Simulation summary

PBE+D3(BJ) predicts that the point defect Pb_Al in AlGaO3 (space group R32) (1 in 8) has a total spin moment m_s of the cell of 0.926 Bohr magnetons and a maximum spin magnetic moment on a single atom of 0.213 Bohr magnetons. HSEsol gives HgCd2SeTe2 (11-20) (space group P3m1) (4.5 Å film) a computed minimum direct energy gap of 2.429 eV.